[DFT-LDA] MnNi₂Si, (110)-oriented slab, thickness: approx. 8 Å: total magnetic moment per atom = 1.00 Bohr magnetons per atom
[r2SCAN meta-GGA] Al₂Ga₂PAs₂Sb (P2): empirical Vickers hardness estimate = 6.598 GPa, polycrystalline P-wave velocity = 5.451 km/s, transverse acoustic velocity v_T in polycrystalline form = 3.170 km/s, θ_D from elastic constants = 364.7 K
[DFT (PBEsol)] CdHgTe2 (R3m), neutral Hg vacancy (site 1 of 2), 32-atom cell, from the pure elements: defect formation energy = 1.59 eV
[DFT (PBEsol)] Ga3AlPAs3 (R3m), (11-20) surface, 7.9 Å film: ionization energy = 5.16 eV
[RPBE] willemite-II Si₃N₄ (I4̄3d), C_{N}, substituted fraction x = 1/16: M_tot per cell = 1 μB, largest single-site spin moment (m_max) = 0.641 μB
[MACE-MPA-0 (machine-learned potential)] V2FeCo5N2 (Fmmm): shear modulus (VRH average) = 131.2 GPa, E_Hill = 327.5 GPa, frequency of the highest optical mode at Γ in the computed cell = 673.7 cm-1, mixing enthalpy with respect to P4/mmm VFe₃N and P4/mmm VCo₃N = -17.52 meV per atom
[DFT (PBEsol)] Al₄SbAs₂P (P4̄2m): directionally averaged hole effective mass (harmonic mean) = 0.223 m0, shear modulus (VRH average) = 37.50 GPa, E_Hill = 95.38 GPa, frequency of the highest optical mode at Γ in the computed cell = 388.1 cm-1, mixing enthalpy with respect to P4̄3m Al₄As₃P and P4̄3m Al₄Sb₃P = 20.44 meV per atom
[DFT (PBEsol)] PdNi2 (P-3m1): formation energy from the elements = 0.08 eV atom⁻¹